## CaBi$_2$ZrS$_6$ in No. 14
DFT (r2SCAN) results
energy of formation: -1.21 eV/atom

## Al$_2$WO$_5$ in No. 5
DFT (r2SCAN) results
energy of formation: -2.80 eV/atom

## Ni$_2$GaAs in No. 31
DFT (r2SCAN) results
energy of formation: -0.33 eV/atom

## Tl$_2$Cu$_2$SiTe$_4$ in No. 42, no spin
r2SCAN+rVV10 results
energy of formation: -0.19 eV/atom